Q: What does r²SCAN give for AgAlSeS in Cc (remark: without LO-TO splitting)?
A: The maximum zone-center phonon frequency (no LO-TO splitting) is 433 1/cm.